Calculated properties

| Compound | System | Theory | Remark | Ionization potential [eV] |
|---|---|---|---|---|
| MoS2 | sheet | PBE+D3(BJ) | - | 5.92 |
| Bi1 S1 Sb1 Te2 | atomically thin sheet | RPBE+D3 | doubtful | 5.12 |
| SnBiSbS4 | sheet, two layers, turned 180°, S over S | PBE0@PBE | doubtful | 6.23 |
| cadmium iodide | atomically thin sheet, bilayer, parallel stacking, I above subsurface I | r2SCAN | - | 6.58 |